ordered Hf0.5Ti0.5Ag (P4mm) / r²SCAN / heat of formation: -0.07 eV/atom
CoZnP2O7 (P-1) / r²SCAN+U / heat of formation: -2.19 eV/atom
Ba2SrS3 (Immm) / r²SCAN+rVV10 / heat of formation: -2.44 eV/atom
AgMnOTe (P4/nmm) / r²SCAN / heat of formation: -0.94 eV/atom
IrTiGe (Ima2) / r²SCAN / heat of formation: -0.77 eV/atom
MnNi4Zn (C2/m) / r²SCAN / heat of formation: -0.12 eV/atom
SnZnNi4 (C2/m) / r²SCAN / heat of formation: -0.07 eV/atom
Ca2Ir3GaGe4 (P-4m2) / r²SCAN / heat of formation: -0.55 eV/atom
Al10Ta (Fd-3m) / r²SCAN / heat of formation: -0.07 eV/atom
EuCs3Sb2O6 (P-3m1) / r²SCAN / heat of formation: -1.99 eV/atom
Zr4AsN3 (P6_3/mmc) / r²SCAN / heat of formation: -1.70 eV/atom
Ni2H (P-3m1) / r²SCAN / heat of formation: 0.03 eV/atom; vs measured: NiH0.5 (alloy): formation enthalpy = -0.0152 eV/atom (298 K, calorimetry)
Sr8Pd2Ga (Cm) / r²SCAN / heat of formation: -0.26 eV/atom
Rh7Zr4Ge6 (Im-3m) / r²SCAN / heat of formation: -0.91 eV/atom
TiUNa2Se4 (P2/m) / r²SCAN / heat of formation: -1.49 eV/atom
NiCu2Au (I4/mmm) / r²SCAN / heat of formation: 0.02 eV/atom